DFT results

DFT (r2SCAN) run on PtBaN in P4_2/mmc, tetragonal finished: energy of formation = -0.80 eV/atom
N12 run on CsVCl3 in P63/mmc, +1.5% biaxial strain in the (0001) plane (remark: doubtful: the run may have ended in a false, metastable or unconverged electronic or spin state) finished: net moment = 0.45 μB/atom
DFT (PBEsol) run on Al5GaFe4 in P4/mmm, tetragonal, spin-polarized, FM finished: net moment = 0.15 μB/atom
DFT (r2SCAN) run on hexagonal tungsten disilicide, [0001] axis strained by +2%, remaining dimensions unchanged finished: onset of strong absorption (10 per μm) = 1.252 eV, reflectance at 589 nm = 56.70 %, refractive index at 589 nm = 6.023, extinction coefficient at 589 nm = 2.513, refractive index at 193 nm = 2.560, extinction coefficient at 193 nm = 3.456; vs lab value: unstrained WSi2 (C11b, I4/mmm): refractive index = 3.793 (single crystal, at 400 nm, in the basal plane, reflectivity and ellipsometry)